- hcp Al (P63/mmc), Li substituting for Al, 6.25% Li: optPBE-vdW mean density of states in a window of roughly ±0.4 eV centred on EF 0.444 states/eV per atom
- CuSr (Pnma), neutral missing strontium atom (site 2 of 2), supercell size: 32 atoms: DFT (PBEsol) mean density of states in a window of roughly ±0.4 eV centred on EF 0.553 states/eV per atom
- La6SbAs2Br6 (P-31m): rev-vdW-DF2 mean density of states in a window of roughly ±0.4 eV centred on EF 0.403 states/eV per atom, excess enthalpy over a mechanical mixture of P-3m1 La2SbBr2 and P-3m1 La2AsBr2 6.496 meV per atom
- ScCo4Al8 (I4/mmm), neutral Co vacancy, 26-atom cell: r2SCAN+rVV10 mean density of states in a window of roughly ±0.4 eV centred on EF 0.554 states/eV per atom
- BiRu2Ba3O9 (P-3m1), neutral missing ruthenium atom, supercell size: 30 atoms: r2SCAN meta-GGA mean density of states in a window of roughly ±0.4 eV centred on EF 0.559 states/eV per atom
- AlGa4Zn3Ca2 (P-4m2): vdW-DF3-opt2 (remark: doubtful) mean density of states in a window of roughly ±0.4 eV centred on EF 0.306 states/eV per atom
- CoNaF3 (Cmcm), chlorine substituting for fluorine (site 1 of 2), substituted fraction x = 1/18: DFT (PBEsol) mean density of states in a window of roughly ±0.4 eV centred on EF 0.618 states/eV per atom, DOS spin polarization near EF -98.16 %, net magnetic moment of the simulation cell (spin only) 18 μB, largest local spin magnetic moment μ_spin 2.634 μB
- AuCoRh2La6 (R3), palladium substituting for rhodium (next to 1 Au and 6 La), substituted fraction x = 1/8: r2SCAN+SOC mean density of states in a window of roughly ±0.4 eV centred on EF 0.827 states/eV per atom